First-principles data

HSE06 on r2SCAN geometries gives a Ga atom (bonded to 4 O at 1.84 to 1.88 Å) in InGaZnO₄ (amorphous, low density, 4.75 g/cm³) (quenched, defect-free, sample ID 8) (remark: such values missed their lab check; a learned potential made the glass) a C_Q(⁷¹Ga) of -9.2 MHz.
DFT (r2SCAN) predicts that a Ga atom (bonded to 4 O; 3.70 Å from the defect) at interstitial H (charge -1; as a hydroxyl; nearest metals In at 2.6 Å, In at 2.8 Å, In at 2.8 Å, In at 2.9 Å and Ga at 3.0 Å) in indium gallium oxide (amorphous, 3 In per 1 Ga) (remark: such values missed their lab check; a learned potential made the glass; the structure isn't a minimum in HSE06; it may ionize in a larger cell; metals trap two of the electrons, and in HSE06 such forms are almost never as stable as charge +1; includes a lasting rearrangement of the glass) has a C_Q(⁷¹Ga) of 13.9 MHz and an EFG asymmetry parameter η of 0.28.